At the rev-vdW-DF2 on r²SCAN+rVV10 geometries level, the reaction Si-O + H2 → Si-H + H-O of one molecule with one Si-O bond in amorphous SiOCN with 11% H (modelled as Si40O40N18C10H14) (at one 1.63 Å bond picked as typical, with the attacked Si bonded to 3 O and 1 C, and the leaving O to 2 Si at an angle of 160° to the bond) (remark: barely checked against measurements; the glass is a bond-switching model; probably about 0.2 eV too low, to judge by coupled cluster on molecules) shows a transition state energy ETS (referenced to the free gas and pristine glass) of 2.77 eV and an activation energy relative to the molecule's lowest-energy state next to the bond of 2.50 eV.

At the r²SCAN+rVV10//rev-vdW-DF2 level, MoO2 adsorbed on Si-terminated tetragonal MoSi2(112) precovered with 12.1 O per nm² (1.24 nm² cell) (remark: the same calculation in rev-vdW-DF2 missed its lab check on clean surfaces; the surface itself rearranges; the layer rearranges into a higher form than its reference, and a lower one may exist; the layer has a lower arrangement that the search missed; may include a further rebuilding of the surface) shows an adsorption energy (negative values indicate binding) of -5.09 eV and a change in adsorption energy relative to the clean surface (positive = weaker binding) of 1.40 eV.

According to r²SCAN+rVV10, the reaction Si-O + H2O → Si-OH + H-O of one molecule with one Si-O bond in amorphous MgSiO3 network (Si–O scission at a site chosen as representative, 1.61 Å bond, target Si bound to 4 O, leaving-group O shared by 1 Si and 3 Mg at 82°, 99° and 113° to the cleaved bond) (remark: barely checked against measurements; a learned potential made the glass; other bonds change too; probably about 0.2 eV too low, to judge by coupled cluster on molecules; the search is unsure in glasses with a metal; includes the molecule's move from another atom, where it may react more easily; the attacked bond doesn't fully break) has an activation energy relative to the molecule's lowest-energy state next to the bond of 1.39 eV.

According to LDA, perovskite SrTiO3 with 1 Sc for Ti and 1 interstitial H in 8 formula units (lowest arrangement found, stress-free, space group P1, pseudocubic axes a ≤ b ≤ c, single domain at 0 K and fixed strain) (remark: the same calculation in r2SCAN+rVV10 missed its lab check; the cell is polar, so this may be a frozen ferroelectric's response; omits the quantum motion that keeps real SrTiO3 non-polar) has an average static permittivity ⟨εs⟩ of 148, a zero-frequency relative permittivity along a of 106, an εb(0) of 228 and a total (ionic + electronic) dielectric constant in the c direction of 109.

According to r²SCAN ΔSCF on r²SCAN+rVV10 geometries, an O atom (in a molecule with no bond to the surface; bonded to C; accepting 2 H bonds from O) of intact adsorbed hexafluoroacetylacetone (enol) on hydroxylated α-cristobalite SiO2(101) (single silanols, 4.9 OH/nm²) (areal coverage of 0.61 per square nanometer) (remark: its lab check passed, but had no case like this) has an EB(O 1s) (adsorbate-free surface E_vac = 0, calibrated to one experimental line) of 538.91 eV, a binding energy offset of the oxygen 1s photoemission peak from the substrate's own peak of 0.94 eV, an initial-state contribution to the O 1s core-level shift relative to the substrate peak of 1.45 eV and an O 1s final-state shift vs. the substrate line of -0.51 eV.

According to r²SCAN, V_Hf-V_Si divacancy in dihafnium silicide [I4/mcm, no. 140] (remark: this method missed its lab check on diffusion in compounds) has an effective formation energy at 300 °C and exact stoichiometry of 6.18 eV.

At the PBEsol + dilute-defect thermodynamics level, the point defect V_Sc in scandium monosilicide [Cmcm, no. 63] (remark: the same calculation in r2SCAN missed its lab check on diffusion in compounds) shows an Arrhenius formation energy at 300 °C at exact stoichiometry of 2.26 eV, an E_f^eff (300 °C, 0.2 at.% excess Sc) of 4.37 eV and an E_f^eff (300 °C, 0.2 at.% excess Si) of 0.95 eV.

According to harmonic transition-state theory on RPBE//rev-vdW-DF2, cleavage of iodine from surface-bound TaI4, with TaI3 and I both staying adsorbed, on Al3Ta(110) terminated by aluminum has a log10(kf/s⁻¹) at 200 °C of 11.4, a log10(kf/s⁻¹) at 300 °C of 11.6, a log10(kf/s⁻¹) at 400 °C of 11.7 and a log10 of the reverse rate constant in s⁻¹ at 300 °C, per site at unit coverages of 5.8.

At the GGA-PBEsol level, non-polar orthorhombic (Pbcn) Hf0.25Zr0.75O2 with Ce on 3.12% of the cation sites (stress-free, one quasi-random Zr24Hf7CeO64 cell) (remark: not checked against measurements) shows a theoretical band-gap energy (counting any defect levels) of 2.31 eV.

According to LDA, Sc-doped wurtzite AlN with Sc on 25% of cation sites ((0001) thin film under -1% biaxial strain, one quasirandom Al36Sc12N48 supercell) (remark: the same calculation in HSE06 missed its lab check) has a theoretical band-gap energy (counting any defect levels) of 3.58 eV.

At the PBE0-D3(BJ) level, the gas-phase reaction BHMe2 → BMe2 + H (remark: not checked against measurements) shows a bond dissociation enthalpy, ΔH_298 of 414.7 kJ/mol and an entropy of reaction at 298 K and 1 bar of 117 J/(mol K).

According to HSE06 on r²SCAN geometries, an O atom (bonded to 4 In at 2.14 to 2.20 Å) in amorphous mixed oxide of indium, gallium and zinc in the atomic proportions 3:1:1 (quenched sample no. 1, free of defects) (remark: such values missed their lab check; a learned potential made the glass) has a ¹⁷O quadrupole coupling constant (C_Q) of -2.46 MHz.

At the HSE level, La on Hf's site in HfZrO4 [Pc] (polar orthorhombic phase, Hf and Zr in alternate (001) planes, charge 0, spin 1/2, about C1 symmetry, nucleus: O with 2 Hf at 2.05 to 2.13 Å and 1 Zr at 2.17 Å, 2.7 Å from the atom with the most spin) (remark: a lower, rearranged state exists; the defect's images may have set the spin's place) shows a ¹⁷O principal hyperfine coupling constant (smallest in magnitude) of 0.35 MHz, a ¹⁷O HFC principal value Aii (second largest in magnitude) of 0.53 MHz, a ¹⁷O A-tensor eigenvalue of largest magnitude of -18.0 MHz and an A_iso^core(¹⁷O) of 5.12 MHz.

According to LAK on r²SCAN geometries, an H atom (neighbours In at 1.82 Å (which has 4 O); nearest O at 2.70 and 2.73 Å) at interstitial H (charge -1; as H on metal; nearest metals In at 1.8 Å, Ga at 2.7 Å, Ga at 2.7 Å, Zn at 2.8 Å and Zn at 2.9 Å) in amorphous mixed oxide of indium, gallium and zinc in the atomic proportions 1:3:2 (remark: such values missed their lab check, which had only other elements; a learned potential made the glass; usually not the lowest form at this charge) has a ²H quadrupole coupling constant C_Q of 0.047 MHz and a quadrupolar asymmetry of 0.00.

At the r²SCAN level, cleavage on the (100) plane of MgF2 [P42/mnm] (rutile-type structure, cut between atomic planes 0.49 Å apart, with F outermost on both sides) shows a rigid-body separation energy E_sep at a crack opening of 0.15 Å of 0.081 J/m2, a rigid-body separation energy E_sep at a crack opening of 0.3 Å of 0.271 J/m2, a rigid-body separation energy E_sep at a crack opening of 0.45 Å of 0.511 J/m2, a rigid-body separation energy E_sep at a crack opening of 0.49 Å of 0.577 J/m2, a rigid-body separation energy E_sep at a crack opening of 0.6 Å of 0.760 J/m2 and a rigid-body separation energy E_sep at a crack opening of 0.8 Å of 1.069 J/m2.

According to HSE, the point defect Sb_Se in 2H-molybdenum diselenide [P63/mmc, no. 194] (remark: may be too deep; not checked against measurements) has a (0/-) CTL above the VBM of 0.15 eV and a (0/-) CTL below the CBM of 1.26 eV.